We ran PBEsol on Sb on the Bi site (Sb_Bi) in tetragonal LiBi in P4/mmm (1 out of 16) and found that its density of states within about 0.4 eV of the Fermi energy is 0.330 states/eV per atom. When tetragonal Hf4NbVGe4 in P4/m is calculated with r2SCAN, the average volume per atom is 17.6 Å^3/atom. When a (101)-oriented surface of tetragonal CoIn2 in I4/mcm (film thickness 8.4 Å) is calculated with HSE06, the density of states within about 0.2 eV of the Fermi energy is 0.540 states/eV per atom. We ran PBEsol+D3 on a neutral Ga vacancy defect (Vac_Ga) (site 2 of 4) in trigonal Ga4Al2P3Sb3 in P3m1 (36-site supercell, all Δμ = 0 relative to the elemental phases) (remark: doubtful: it includes the strain energy of another functional's geometry) and found that its energy of formation is 1.75 eV. When a neutral Y vacancy defect (Vac_Y) (next to 1 Bi, 7 Mg and 6 Y) in orthorhombic Mg5Y6Bi in Immm (24-site supercell, all Δμ = 0 relative to the elemental phases) is calculated with PET-OMat-S (machine-learned potential), the energy of formation is 1.37 eV. We ran PBEsol on tetragonal Y2RhSi2 in P4/mbm and found that its density of states within about 0.2 eV of the Fermi energy is 0.507 states/eV per atom. We ran CHGNet 0.3.0 (machine-learned potential) on a (100)-oriented surface of orthorhombic LiEuO2 in Pnma (film thickness 16.9 Å) and found that its surface energy per unit area is 0.89 J m-2. We ran HSE12s on a (110)-oriented surface of cubic Sr2AgBi in Fm-3m (film thickness 5.6 Å) and found that its ionization potential (IP) is 2.94 eV. We ran PBEsol on a neutral Cs vacancy defect (Vac_Cs) (7-fold site) in triclinic Cs2Se2O5 in P1 (27-atom supercell) and found that its average displacement of first-nearest-neighbor atoms away from the defect site is 0.381 angstrom and its maximum atomic displacement in the host lattice is 1.067 angstrom. We ran r2SCAN+SOC on monoclinic TaNbPdS6 in Cm and found that its density of states within about 0.4 eV of the Fermi energy is 0.123 states/eV per atom. We ran PBE0 on triclinic ZrSOI2 in P-1 (remark: doubtful: it includes the strain energy of another functional's geometry) and found that its ΔH_mix relative to ZrS2I2 (P-1) and ZrO2I2 (P-1) is -72.62 meV atom⁻¹. When a (10-10) film of Mg6La2Ge3 (thickness ≈ 7 Å, indices referred to the ordered cell) is calculated with optB86b-vdW, the E_vac − EF is 3.85 eV. We ran rev-vdW-DF2 on triclinic Zn2HgSe3 in P1 (remark: doubtful: the cell and its end members may not have kept one structure) and found that its ΔH_mix relative to HgSe (P3221) and ZnSe (P3221) is 25.59 meV atom⁻¹. We ran HSE06@PBE on a (11-20)-oriented surface of rhombohedral Na4HgP2 in R-3m (film thickness 12.4 Å) and found that its calculated band gap Eg is 1.32 eV. When Cs2CaI4 in I4/mmm is calculated with HSE06, the average volume per atom is 52.5 Å^3/atom. When Sb on the Mg site (Sb_Mg) in cubic RbMgCl3 (1 out of 7) is calculated with PBEsol, the total spin magnetic moment of the cell is 1 μB and the maximum local spin moment is 0.390 μB. We ran PBEsol+DMFT on Sc2ZrTiCo4 in P4/mmm and found that its largest persistent d-electron local moment in the paramagnet is 0.335 μB, its maximum equal-time d-shell moment is 1.619 μB and its ratio of the quasiparticle effective mass to the band mass is 1.514. When Ti2Fe2Co7Au in P1 (middle pair) is calculated with r2SCAN (remark: doubtful), the shortest Au–Au distance is 3.817 angstrom. When the (001) surface of Mo3Al2C in P4132 (5.1 Å film) is calculated with r2SCAN, the density of states within about 0.2 eV of the Fermi energy is 0.723 states/eV per atom. We ran MACE-MPA-0 (machine-learned potential) on a neutral Sr-on-Ga antisite defect (Sr_Ga) in cubic Sr3GaO in Pm-3m (40-site supercell, all Δμ = 0 relative to the elemental phases) and found that its energy of formation is 2.52 eV. When a (311)-oriented surface of cubic RhCo3 in Pm-3m (film thickness 4.3 Å) is calculated with PBEsol, the average nearest-neighbor distance is 2.358 angstrom, the film thickness measured between the outermost atomic centers is 3.132 angstrom and the minimum interatomic distance is 2.320 angstrom. When a sheet of orthorhombic SnTeS4 in Pmn2_1 (3 monolayers) is calculated with TPSS, the harmonic mean of the directional hole effective masses is 0.557 m₀. We ran PBEsol on a neutral Pt-on-Zr antisite defect (Pt_Zr) in tetragonal ZrMnPt2 in P4/mmm (32-site supercell, all Δμ = 0 relative to the elemental phases) and found that its energy of formation is 2.00 eV. When Rh on the Cu site (Rh_Cu) in delafossite ScCuO2 in R-3m (1 out of 13) is calculated with r2SCAN+D3(BJ)-ATM (remark: doubtful), the total spin magnetic moment of the cell is 0.000 μB and the maximum local spin moment is 0.000 μB. When Sn substituting for Ga (9-fold site) in Gd4PdGa12 in Im-3m (1 in 24) is calculated with BEEF-vdW (remark: doubtful), the degree of spin polarisation around EF is -43.99 % and the total spin magnetic moment of the cell is 55.15 μB. We ran HISS+SOC on a (11-20)-oriented surface of trigonal Cs2SiH6 in P-3m1 (film thickness 8.6 Å) and found that its calculated band gap Eg is 3.02 eV. We ran r2SCAN on a (110)-oriented surface of monoclinic Pd8ZnIn2 in C2/m (film thickness 7.8 Å) and found that its density of states within about 0.2 eV of the Fermi energy is 0.410 states/eV per atom. We ran r2SCAN on a neutral Mg interstitial (Mg_i) in hexagonal Mg2Ni3In3 in P6_3/mcm (32-site supercell, all Δμ = 0 relative to the elemental phases) and found that its energy of formation is -0.04 eV. We ran PBEsol on the (110) surface of VIrCuGa in F-43m (10.5 Å film) and found that its density of states within about 0.2 eV of the Fermi energy is 0.608 states/eV per atom, its degree of spin polarisation around EF is -2.48 % and its maximum local spin moment is 1.238 μB. We ran r2SCAN on a (110)-oriented surface of tetragonal Co3PdNi2 in P4/mmm (film thickness 3.5 Å) and found that its average nearest-neighbor distance is 2.419 angstrom, its film thickness measured between the outermost atomic centers is 1.996 angstrom and its minimum interatomic distance is 2.372 angstrom. We ran HSE06 on the (110) surface of BaIn3Bi2 in C2/m (15.9 Å film) (remark: doubtful: it includes the strain energy of another functional's geometry) and found that its surface energy per unit area is 0.32 J m-2. We ran LDA on monoclinic Cs2Rh2Se3S in Cm (remark: doubtful: it includes the strain energy of another functional's geometry) and found that its formation energy from the elements is -0.83 eV atom⁻¹.